{"formula": "monoclinic tungsten(VI) oxide", "sg": "P2₁/c, monoclinic", "case": "F_{O} center, Wyckoff site 4e with 2 W neighbors at an average distance of 1.91 Å, chemical potentials set to those of the pure elements", "xc": "hybrid DFT (HSE06)", "remark": "not checked against measurements", "formation energy for E_F in the middle of the band gap [eV]": -2.27, "favored charge state for the Fermi level at the gap center [e]": 1, "charge-state +1 formation energy (E_F at the VB maximum) [eV]": -3.82, "charge-state 0 formation energy (E_F at the VB maximum) [eV]": -0.93}
{"formula": "zinc-blende InAs", "sg": "F-43m", "case": "interstitial Zn, with the pure elements as reservoirs", "xc": "hybrid DFT (HSE06)", "remark": "a lower state may be missing; not checked against measurements", "formation energy for E_F in the middle of the band gap [eV]": 0.61, "favored charge state for the Fermi level at the gap center [e]": 2, "charge-state +2 formation energy (E_F at the VB maximum) [eV]": 0.19}
{"formula": "baddeleyite-type hafnia", "case": "Sn_{Hf} center, using elemental reference phases for the atomic chemical potentials", "xc": "r2SCAN with HSE06 band edges", "remark": "not checked against measurements", "formation energy for E_F in the middle of the band gap [eV]": 6.34, "favored charge state for the Fermi level at the gap center [e]": 0.00}
{"formula": "alpha-tin monoxide", "case": "Bi_{Sn} center, using elemental reference phases for the atomic chemical potentials", "xc": "r2SCAN+rVV10 with HSE06 band edges", "remark": "an unsure finite-size correction; not checked against measurements", "formation energy for E_F in the middle of the band gap [eV]": 1.17, "favored charge state for the Fermi level at the gap center [e]": 1}